Calculated properties

diamond cubic Si (space group Fd-3m), interstitial K, charge +1, no free-carrier scattering, 1e20 defects/cm³ by r²SCAN + T-matrix and Boltzmann transport (remark: this method missed its lab check on dopants that give free carriers) -> average rate of phonon scattering by defects at 1 THz from bond-stiffness changes alone 0.053 ns⁻¹, average rate of phonon scattering by defects at 1.5 THz from bond-stiffness changes alone 0.27 ns⁻¹, average rate of phonon scattering by defects at 2 THz from bond-stiffness changes alone 0.90 ns⁻¹, average rate of phonon scattering by defects at 3 THz from bond-stiffness changes alone 6.6 ns⁻¹, average rate of phonon scattering by defects at 4 THz from bond-stiffness changes alone 68 ns⁻¹, average rate of phonon scattering by defects at 6 THz from bond-stiffness changes alone 190 ns⁻¹
dissociation of MoO₂Cl₂(AsH₃)⁺ into MoO₂Cl₂ and AsH₃⁺ in the gas phase by ωB97M-V//ωB97X-D3(BJ) (remark: not checked against measurements) -> energy of dissociation at 0 K 0.69 eV
isolated slab with 5 metal-atom layers built from bulk P21/c ZrO₂ in the (1̄11) orientation, with 3 adsorbed HCl per face in a 44 Å² surface unit cell by r²SCAN+rVV10 (remark: not checked against measurements; sensitive to the arrangement of H; the k-mesh can miss a band edge) -> electron affinity measured from the bulk EC to the mean of the two surface vacuum levels 4.63 eV
initially unpassivated aluminum (100) surface with oxygen adsorbed to an areal density of 3.1 atoms/nm², simulation cell with a 1.27 nm² cross-section parallel to the surface by r²SCAN+rVV10 (remark: a rebuilt layer, which a real surface needn't reach) -> mean Bader charge of added O bonded to 3 Al -1.82 e, average O–Al distance for added O with 3 bonded Al neighbours 1.844 Å
α-quartz SiO₂, V_Si-S_O pair, charge +2, atom: S with 3 O at 1.54 to 1.57 Å, part of the defect by HSE06 ΔSCF on r²SCAN geometries (remark: such values missed their lab check, which had only other elements; an unsure alignment) -> S 2p binding energy minus that of sulfur substituting for oxygen in charge state 0 8.66 eV
RuH(PF2)2(PF3) adsorbed on Ru(0001) by optB88-vdW//rev-vdW-DF2 (remark: the same calculation in rev-vdW-DF2 missed its lab check) -> E_f (vs. Ru(s), HF(g), PH₃(g), H₂(g)) -8.37 eV
a shorted capacitor of wurtzite Al0.67Sc0.33N (0001) between MoO2-ended SrMoO3(001) electrodes, 8 cation planes thick, ordered alloy with zigzag chains of the rarer cation, cubic perovskite SrMoO3 strained to fit the film, single domain, polarity named as it started, at the interface that the polarization points away from by r²SCAN+rVV10 (remark: not checked against measurements; the film didn't stay uniform, so its phase and any polarization are only the starting ones; an electrode reconstructed; an interface reacted) -> areal density of Sc(film)–Mo(electrode) contacts 8.4 per nm², d_min(Sc_film–Mo_electrode) 2.95 Å, mean contact distance d(Sc_film–Mo_electrode) 3.38 Å, areal density of Al(film)–Mo(electrode) contacts 7.2 per nm², d_min(Al_film–Mo_electrode) 2.96 Å, mean contact distance d(Al_film–Mo_electrode) 3.15 Å
perovskite-type CaTiO₃, (001) film at -2% biaxial strain, space group Pm, pseudocubic axes a ≤ b, single domain at 0 K and fixed strain by DFT (PBEsol) (remark: the same calculation in r2SCAN+rVV10 missed its lab check; the cell is polar, so this may be a frozen ferroelectric's response; r2SCAN+rVV10 missed a lab check of how strain shifts anatase's soft mode; r2SCAN+rVV10 overestimates undoped CaTiO3's permittivity) -> out-of-plane induced polarization at 1 MV/cm (softer sense) 7.51 μC/cm2, ESD (1 MV/cm, field normal to film, softer sense) 4.36 J/cm³
a-InGaZnO (In:Ga:Zn = 1:1:4), O atom (neighbours Ga at 1.86 Å (which has 4 O), Zn at 1.93 Å (4 O), In at 2.28 Å (5 O), In at 2.63 Å (4 O); 2.73 Å from the defect) at an O vacancy (charge 0; the missing O was bonded to 2 In and 2 Zn; nearest metals In at 1.8 Å, In at 2.2 Å, Zn at 2.4 Å, Zn at 3.0 Å and Zn at 3.4 Å) by HSE06 on r²SCAN geometries (remark: such values missed their lab check; a learned potential made the glass; it may ionize in a larger cell) -> C_Q(¹⁷O) 3.93 MHz, electric field gradient asymmetry parameter 0.77
alpha-Al₂O₃, V_Al-N_O pair, charge -1, spin 1/2, about C1 symmetry, nucleus: O with 1 N at 1.42 Å and 2 Al at 1.92 to 2.00 Å, 1.42 Å from the atom with the most spin by DD-PBE0 on HSE06 geometries -> ¹⁷O hyperfine coupling (Axx + Ayy + Azz)/3 -11.5 MHz, ¹⁷O anisotropic hfi parameter (A∥ − a)/2 -16.9 MHz, CQ(¹⁷O) -12.7 MHz, Voronoi atomic spin population ρ 0.076 electrons
pristine TiN(100), ordered monolayer of the phosphonic acid C12H11O3P (R-PO(OH)2 → RPO3H* + ½ H2, R = biphenyl-4-yl), 4.48 molecules per square nanometre, with 2 in the computational cell by BEEF-vdW on rev-vdW-DF2 geometries (remark: not checked against measurements) -> average reaction energy per adsorbate (uncoated surface and gas as reference, negative = favourable) -2.77 eV, φ (uncoated substrate) 3.14 eV
coincidence interface of RuAl(110) with Ti-terminated TiN(111), 13:21 supercell match, relative rotation 11.3°, with the strain (1.7% and -1.2%) applied to TiN by DFT (PBEsol) (remark: not checked against measurements; an idealized interface) -> work of cleaving inside the RuAl, leaving its interfacial layer attached 4.35 J m⁻²
gaseous NHF2⁻, doublet, in loosely held pieces, anion of: difluoroamine by ωB97X-D3(BJ) -> Hirshfeld charge on N -0.23 e, Hirshfeld charge on H 0.04 e, minimum Hirshfeld charge on a single F atom -0.65 e, max. Hirshfeld charge on one F atom -0.15 e, Hirshfeld spin density on N 0.85, Hirshfeld spin density on H 0.03
H2O adsorbed on Al/Ni-terminated NiAl(110) precovered with 10.7 O per nm², 0.94 nm² cell by r²SCAN+rVV10//rev-vdW-DF2 (remark: the same calculation in rev-vdW-DF2 missed its lab check on clean surfaces; the surface itself rearranges) -> E_ads (negative if bound) -1.35 eV, adsorption energy relative to that on the clean surface (positive = destabilized) -0.71 eV
Cs–Os pair (neutral atoms, isolated), lowest-energy electronic state found by scalar-relativistic r²SCAN -> E_HOMO at R = 2.6 Å -3.66 eV
Rh (space group No. 225), uniaxial strain εzz, z ⊥ (111), εxx = εyy = εxy = 0 by DFT (r2SCAN) (remark: run without spin, though a magnetic state lies lower at the highest stress) -> length of the most stretched Rh–Rh bond at 0% tensile strain 2.687 Å, length of the most stretched Rh–Rh bond at 1.2% tensile strain 2.709 Å, length of the most stretched Rh–Rh bond at 3% tensile strain 2.741 Å, length of the most stretched Rh–Rh bond at 6% tensile strain 2.796 Å, length of the most stretched Rh–Rh bond at 9% tensile strain 2.851 Å
an extra Au atom in hydrogenated amorphous silicon, with 10% H, charge 0, mean over cells by DFT (r2SCAN) (remark: a learned potential made the glass; a saddle is unconfirmed; charge or spin leaves the guest in some cells) -> M_tot (migration transition state) 1 μ_B, Au nearest-neighbor distance at the top of the migration barrier 2.45 Å, deformation energy of the glass at the diffusion transition state 0.33 eV
a-InGaZnO (In:Ga:Zn = 4:1:1), O atom (bonded to 2 In, 1 Ga and 1 Zn; 2.94 Å from the defect) at an O vacancy (charge 0; the missing O was bonded to 2 In, 1 Ga and 1 Zn; nearest metals Ga at 1.3 Å, In at 2.0 Å, In at 2.4 Å, Zn at 2.5 Å and In at 3.5 Å) by DFT (r2SCAN) (remark: not checked against measurements; a learned potential made the glass; with the core hole its sign may differ) -> initial-state oxygen 1s core-electron binding energy minus its mean value in the film without defects 0.88 eV, initial-state oxygen 1s core-electron binding energy minus that of the same atom without the defect 0.01 eV
clean GaP(110) surface by HSE06 ΔSCF on r²SCAN+rVV10 geometries -> bulk-like P 2p3/2 binding energy at about 4 Å depth (vacuum-level reference, calibrated using one measured line) 133.76 eV
gaseous ClF2, name: chlorine difluoride by ωB97M-V//ωB97X-D3(BJ) -> Cl 3p AO contribution to the excess-electron MO (optimized anion) 62 %, F 2p AO contribution to the excess-electron MO (optimized anion) 38 %, √⟨r²⟩ of the excess-electron orbital at the anion's equilibrium structure 1.5 Å
Nb (space group No. 229), Pd_Nb defect by DFT (PBEsol) (remark: this method makes the host too soft in shear; this method missed its lab check) -> change in defect formation energy at -1.5% volumetric strain under hydrostatic deformation -65 meV, change in defect formation energy at +1.5% volumetric strain under hydrostatic deformation 63 meV, ΔEf at -2% biaxial strain in the (110) plane -37 meV, ΔEf at +2% biaxial strain in the (110) plane 65 meV, formation energy change ΔE_form (uniaxial stress ∥ [100], -1% strain) -15 meV, formation energy change ΔE_form (uniaxial stress ∥ [100], +1% strain) 12 meV
dissociative electron capture by gaseous MoO₂(NH₂) to form the MoO₂⁻ anion and neutral NH₂ by r²SCAN-D4//ωB97X-D3(BJ) (remark: not checked against measurements) -> reaction threshold energy from thermochemistry at 0 K 2.15 eV
amorphous InGaZnO₄ cooled from the melt at 270 K/ps, Ga atom (bonded to 4 O; 3.65 Å from the defect) at an O vacancy holding one H (charge +1; as H on metal; the missing O was bonded to 2 In and 2 Zn; nearest metals In at 1.9 Å, In at 2.4 Å, Zn at 2.8 Å, Zn at 2.8 Å and Zn at 3.0 Å) by HSE06 on r²SCAN geometries (remark: such values missed their lab check; a learned potential made the glass) -> C_Q(⁷¹Ga) 15.4 MHz
La₅Pb₃As (space group No. 193), geometry optimized at the r²SCAN level by DFT (r2SCAN) (remark: its Fermi surface is small, so slight doping could change this greatly) -> specific Sharvin conductance, (0001) plane 0.0266 ×10¹⁵ S/m², specific Sharvin conductance, (101̄0) plane 0.0199 ×10¹⁵ S/m², specific Sharvin conductance, (112̄0) plane 0.0201 ×10¹⁵ S/m², specific Sharvin conductance, (101̄1) plane 0.0241 ×10¹⁵ S/m²
an isolated pair of neutral Ge and Ta atoms, lowest electronic state found, spin-unrestricted by scalar-relativistic Hartree-Fock (remark: unlike r2SCAN's) -> N↑ − N↓ at 2.2 Å separation 5
CuAl2 (space group I4/mcm), Ge on Cu's site by PBEsol + defect scattering theory (remark: not checked against measurements) -> isotropic average of the dilute-limit defect resistivity per at.% 2.47 μΩ cm per at.%
clean molybdenum (110) surface, MoCl5 adsorbed on a full inhibitor layer of p-toluidine (bound by toluidine → C7H8N* + ½ H2; 2.0 per nm²), cell footprint 1.54 nm² by r²SCAN+rVV10 (remark: not checked against measurements; the adsorbed precursor is ionized, so this holds only at about one per cell) -> molecular E_ads, negative for exothermic adsorption -3.11 eV
4H-SiC, Hfᵢ diffusion, path: the lowest for long-range travel within one plane, charge +4 by hybrid DFT (HSE06) (remark: a rival form or path lies close; not checked against measurements) -> lowest principal value of the migration dipole tensor, P_saddle − ⟨P_ground⟩ with the ground state averaged over its orientations (positive when it dilates the lattice) -21.9 eV, middle principal value of the elastic dipole difference between the transition state and the orientational average of the ground state, positive for expansion -9.7 eV, largest eigenvalue of ΔPij = Pij(saddle) − ⟨Pij(ground state)⟩ averaged over orientations (positive for lattice expansion) 37.2 eV
amorphous In-Ga oxide (In:Ga = 3:1), O atom (neighbours Ga at 1.81 Å (which has 3 O), Ga at 1.90 Å (5 O), In at 2.28 Å (6 O); 2.92 Å from the defect) at an O vacancy (charge +1; the missing O was bonded to 2 In and 1 Ga; nearest metals Ga at 2.0 Å, In at 2.3 Å, In at 2.4 Å, Ga at 2.9 Å and In at 3.5 Å) by DFT (r2SCAN) (remark: not checked against measurements; a learned potential made the glass; it may ionize in a larger cell; this form is never the stable one in HSE06) -> Fermi contact coupling A_iso of ¹⁷O -38.2 MHz, principal ¹⁷O HFCC (smallest in magnitude) -32.3 MHz, principal ¹⁷O HFCC (middle in magnitude) -32.6 MHz, ¹⁷O HFC tensor principal value of greatest magnitude -49.7 MHz
beta-Si₃N₄, Nᵢ defect, charge -2, spin 1/2, about C1 symmetry, nucleus: Si with 4 N at 1.70 to 1.76 Å, 2.89 Å from the atom with the most spin by hybrid DFT (HSE06) (remark: this charge is never the stable one; the isotropic part lacks core polarization) -> isotropic HFCC of ²⁹Si 5.90 MHz, anisotropic ²⁹Si hyperfine constant b (A∥ = a + 2b) -0.56 MHz
BPSG dielectric containing three boron and two phosphorus atoms per 14 silicon atoms (represented by Si₂₈B₆P₄O₇₅), one Cl2 molecule by transition-state theory on rev-vdW-DF2 on r²SCAN+rVV10 geometries (remark: not checked against measurements; the glass is a bond-switching model; may hold only below about 10^5 Pa; uncertain by an order of magnitude or more; a real film may be far more permeable; in some cells a lower path may be missing) -> log10 P (P in mol m⁻¹ s⁻¹ Pa⁻¹, dilute gas, 25 °C, median of 5 cells) -40.1
a-TiO₂, reaction Ti-O + H2 → Ti-H + H-O of one molecule with one Ti-O bond, for one representative 1.92 Å Ti–O bond, attacked Ti coordinated by 6 O, leaving O by 3 Ti, at 102° and 160° to the breaking bond by PBE0-D3(BJ) on r²SCAN+rVV10 geometries (remark: a learned potential made the glass; reducing the cations instead may be far more favourable; the attacked bond doesn't fully break) -> calculated transition-state band gap at Γ 4.18 eV, calculated product-state energy gap of the cell at the Gamma point 4.28 eV